{"compound": "amorphous Al2O3 bearing 7.2 OH groups per square nanometer", "system": "surface O atom (bonded to Al, and to Si of the adsorbate; level with the adsorbate-free surface's top heavy atom) beside the adsorbed product of the step O-H* + Si2Cl6 → O-Si(SiCl3)Cl2* + HCl (SiCl3 = trichlorosilyl), coverage 0.90 per nm²", "method": "r²SCAN+rVV10", "remark": "one small patch, and a learned potential made the glass; the surface is metastable, as it has a lower form; the product may have lower forms", "bond length d(O-Al) [Å]": 1.76, "length of the O-Si bond to the adsorbed species [Å]": 1.57}